PBEsol (partly with r2SCAN force constants) + T-matrix and Boltzmann transport run on zinc-blende gallium phosphide, N substitutional on P, charge q = 0, n_def = 1×10²⁰ cm⁻³ (remark: the same calculation in r2SCAN missed its lab check) finished: average mass-only phonon-defect scattering rate at 0.5 THz = 0.00064 ns⁻¹, average mass-only phonon-defect scattering rate at 1 THz = 0.011 ns⁻¹, average mass-only phonon-defect scattering rate at 1.5 THz = 0.064 ns⁻¹, average mass-only phonon-defect scattering rate at 2 THz = 0.28 ns⁻¹, average mass-only phonon-defect scattering rate at 3 THz = 2.7 ns⁻¹
r2SCAN + T-matrix and Boltzmann transport run on BN (boron nitride) (F-43m, #216), C substitutional on B, defect charge +1, concentration 1e20 cm⁻³, carrier-phonon scattering not included (remark: this method missed its lab check on dopants that give free carriers) finished: average mass-only phonon-defect scattering rate at 3 THz = 0.00020 ns⁻¹, average mass-only phonon-defect scattering rate at 4 THz = 0.00067 ns⁻¹, average mass-only phonon-defect scattering rate at 6 THz = 0.0036 ns⁻¹, average mass-only phonon-defect scattering rate at 8 THz = 0.013 ns⁻¹, average mass-only phonon-defect scattering rate at 12 THz = 0.090 ns⁻¹, average mass-only phonon-defect scattering rate at 16 THz = 0.48 ns⁻¹
PBEsol (partly with r2SCAN force constants) + T-matrix and Boltzmann transport run on wurtzite ZnO (P63mc), Na on Zn's site, charge -1, no free-carrier scattering, 1e20 defects/cm³ (remark: the same calculation in r2SCAN missed its lab check on dopants that give free carriers; the longest shear waves are probably too slow) finished: average mass-only phonon-defect scattering rate at 0.5 THz = 0.0052 ns⁻¹, average mass-only phonon-defect scattering rate at 1 THz = 0.075 ns⁻¹
r2SCAN + T-matrix and Boltzmann transport run on 3C-SiC (F-43m), Er on C's site, charge +3, Er relaxed off the site, like an interstitial beside a vacancy, no free-carrier scattering, 1e20 defects/cm³ (remark: this method missed its lab check on dopants that give free carriers) finished: average mass-only phonon-defect scattering rate at 2 THz = 3.1 ns⁻¹, average mass-only phonon-defect scattering rate at 3 THz = 34 ns⁻¹, average mass-only phonon-defect scattering rate at 4 THz = 480 ns⁻¹, average mass-only phonon-defect scattering rate at 6 THz = 160 ns⁻¹, average mass-only phonon-defect scattering rate at 8 THz = 69 ns⁻¹, average mass-only phonon-defect scattering rate at 12 THz = 78 ns⁻¹